formula  space group  case  functional  remark  result
tetragonal SnZn2Sc2  P4/mbm, no. 127  V_Sc^0 center, cell size N_atoms = 30  r²SCAN+SOC  -  density of states within about 0.4 eV of the Fermi level 0.533 states/eV per atom
GaTa2C MAX phase  -  Cr_Ta center, 1 out of 16  r²SCAN+rVV10  -  density of states within about 0.4 eV of the Fermi level 0.369 states/eV per atom
tetragonal MoTaN  P4/nmm, no. 129  -  HSE12s  -  density of states within about 0.2 eV of the Fermi level 0.224 states/eV per atom
Y4PtAl3  Pmm2  Ir substituting for Pt, 1 in 4  DFT-r2SCAN  -  density of states within about 0.4 eV of the Fermi level 0.774 states/eV per atom
tetragonal LaMgSi2  I41/amd, no. 141  Mg_Si^0 center (3-fold site), 32-atom cell, μ_i = μ_i(pure element)  DFT-r2SCAN  -  formation energy 0.9 eV
tetragonal Zn7CuBa2  P-4m2, no. 115  -  PET-MAD-S 1.6 (machine-learned potential)  doubtful: it relaxed to a cell whose proportions differ from the given one's by over 8%  elastic constant C44 24.30 GPa; Poisson's ratio (Hill average) 0.319
monoclinic InBi3Se6  P21/m, no. 11  -  PET-OMat-S (machine-learned potential)  -  shear modulus (Hill average) 4.82 GPa; Young's modulus (Hill average) 12.92 GPa; Poisson's ratio (Hill average) 0.340
Ca2Nb2O7  C2/m  (110) surface, 16.4 Å film  MACE-MPA-0 (machine-learned potential)  -  surface energy 0.7 J/m2
GaV2C MAX phase  -  -  MS1  doubtful: it includes the strain energy of another functional's geometry  formation energy -0.5 eV/atom
AlCu2Ba  -  thin (11-20)-oriented layer, ~13 Å thick, indexed on the ordered crystal's axes  DFT-PBEsol  -  work function 3.2 eV
cubic CoFeVTi  F-43m, no. 216  Sc_Ti center, 1 out of 8  DFT-r2SCAN  doubtful  substitution energy 0.6 eV
RuRh4  C2/m  -  DFT-PBEsol  -  density of states within about 0.4 eV of the Fermi level 1.199 states/eV per atom; shear modulus (Hill average) 185.0 GPa; Young's modulus (Hill average) 461.9 GPa; Poisson's ratio (Hill average) 0.248; longitudinal speed of sound in a polycrystal 6.609 km/s; transverse speed of sound in a polycrystal 3.826 km/s
tetragonal SnGaMn  I4/mmm, no. 139  (001) face, film 18.3 angstroms in thickness  DFT-r2SCAN  -  net magnetic moment 1.2 μB/atom
monoclinic RuFeTa6  C2/m, no. 12  -  DFT (LDA)  -  density of states within about 0.4 eV of the Fermi level 0.736 states/eV per atom
triclinic H2VSeO5  P-1, no. 2  S_O center (next to 1 Se and 2 V), 1 out of 20  DSH  -  calculated gap between filled and empty levels 5.011 eV; net spin moment of the cell 4 μB; largest spin moment on one atom 0.905 μB
tetragonal CrRb2H5  P4/mmm, no. 123  Ni_Cr center, 1 out of 4  DFT-r2SCAN  not the ground state  substitution energy 0.0 eV